DFT results

hybrid DFT (HSE06) predicts that cubic Cu3Si (copper silicide) (Fm-3m, #225) (on the lattice of Fe3Si) has an elastic stiffness c44 of 100.3 GPa and a Poisson's ratio (Hill) of 0.393. optPBE-vdW gives Y3Mg4Al2 (C2/m) a cell volume per atom of 24.4 Å3/atom. PET-MAD-S 1.6 (machine-learned potential) predicts that orthorhombic Sr-Ir-Pt-Ga compound Sr2IrPtGa4 (Amm2, #38) (-0.75% biaxial strain in the (001) plane) has a strain energy of 1.132 meV atom⁻¹ and an average in-plane normal stress (+ tensile, − compressive) of -1.117 GPa. hybrid DFT (HSE06) gives tetragonal Hf-Mn-Pd compound Hf3MnPd12 (P4/mmm, #123) (+1.5% shear strain between [001] and [110]) a theoretical band gap Eg of 0.00 eV. PBEsol+D3 predicts that wurtzite GaP (P63mc) (+3.38% shear strain between [1-100] and [11-20]) has a reciprocal of the direction-averaged inverse hole effective mass of 0.257 m0, a strain energy of 3.672 meV atom⁻¹ and a τ_shear of 1.712 GPa. Experiment gives unstrained GaP (F-43m) a hole mass of 0.5 m_e (mean value). TASK predicts that cubic Ba2CoO6P (Fm-3m, #225) (spins alternating (001) planes) has a magnetization M of 0.00 μB/atom. hybrid DFT (HSE06) predicts that Rb2TeCl4Br2 (I4/mmm) (-1.6% uniaxial strain along [110]) has a unit-cell parameter a of 7.474 Å, a lattice constant c of 10.73 Å, a crystallographic density Dx of 3.326 g/cm^3, a mean NN distance of 2.836 Å, a shortest Te–X distance (X in the first shell) of 2.529 Å and a longest Te–neighbour distance in the first coordination sphere of 2.698 Å. hybrid DFT (HSE06) predicts that tetragonal PbMoF6 (lead molybdenum fluoride) (I4/m, #87) has a largest atomic spin magnetic moment of 1.742 μ_B. EAM (force field) gives Pd2Cu2Ag3 (Cm) (+3% biaxial strain in the (010) plane, other dimensions held) a strain energy of 20.91 meV atom⁻¹ and an average in-plane normal stress (+ tensile, − compressive) of 6.750 GPa. PET-OMAD-S (machine-learned potential) gives rhombohedral ordered In0.5Al0.5Sb (R3m, #160) (+2% biaxial strain in the (0001) plane) a strain energy of 8.113 meV atom⁻¹ and an average in-plane normal stress (+ tensile, − compressive) of 1.918 GPa. DFT (r2SCAN) gives MoFe2B4 (Immm) an electronic DOS in a window of about ±0.2 eV centered on the Fermi energy of 0.439 states/eV per atom, a spin polarization P close to the Fermi level of -30.97 % and a largest atomic spin magnetic moment of 1.399 μ_B. DFT (PBEsol) gives orthorhombic Ni3O2 (nickel oxide) (Cmcm, #63) an electronic DOS in a window of about ±0.2 eV centered on the Fermi energy of 1.102 states/eV per atom, a spin polarization P close to the Fermi level of -50.90 % and a largest atomic spin magnetic moment of 0.822 μ_B.